CuPt-type In0.5Ga0.5As, As(Ga)× center, pure-element reservoirs, 28-atom supercell; DFT-LDA (remark: doubtful: it includes the strain energy of another functional's geometry); formation energy E_f 1.68 eV
GaMoMg14 [Amm2], H(i)× center, pure-element reservoirs, 32-atom supercell; r2SCAN meta-GGA (remark: doubtful: it includes the strain energy of another functional's geometry); formation energy E_f -0.38 eV
Si7C [P-43m], C(Si)× center (next to 4 Si), silicon-rich, 32 atoms/cell; DFT (PBE); formation energy E_f -0.67 eV
NbTa2N3 [P-6], Nb(Ta)× center (3-fold site), pure-element reservoirs, 36-atom supercell; PET-OMat-S (machine-learned potential); formation energy E_f 0.14 eV
Ti3C2Si MAX phase, V(C)× center, pure-element reservoirs, 48-atom supercell; DFT-LDA (remark: doubtful: it includes the strain energy of another functional's geometry); formation energy E_f 2.50 eV
ordered Rb1.5K0.5HF [I4/mmm], V(Rb)× center (next to 4 F and 2 H), pure-element reservoirs, 32-atom supercell; SevenNet-l3i5 (machine-learned potential); formation energy E_f 2.22 eV
LaScH4 [R-3m], neutral Sc vacancy, 24-atom cell, from the pure elements; PET-OMat-S (machine-learned potential); formation energy E_f 3.22 eV
ordered Hf0.5Zr0.5S1.5Te0.5 [P3m1], V(S)× center (site 1 of 3), pure-element reservoirs, 24-atom supercell; r2SCAN+rVV10 (remark: doubtful: it includes the strain energy of another functional's geometry); formation energy E_f 4.71 eV
ordered Sn0.25Si0.75 [P-4m2], V(Si)× center (next to 2 Si and 2 Sn), silicon-rich, 32 atoms/cell; DFT (PBE); formation energy E_f 2.05 eV
Sb6SeTe8 [P1], V(Sb)× center (site 4 of 6), pure-element reservoirs, 30-atom supercell; PBE+D3(BJ) (remark: doubtful); formation energy E_f 1.50 eV
NbGaS2Se2 [Pm], V(S)× center (2-fold site), pure-element reservoirs, 24-atom supercell; MACE-MPA-0+D3(BJ) (machine-learned potential); formation energy E_f 1.64 eV
Al4CuRu [P4/mmm], C(i)× center, pure-element reservoirs, 24-atom supercell; DFT-LDA (remark: doubtful: it includes the strain energy of another functional's geometry); formation energy E_f 1.10 eV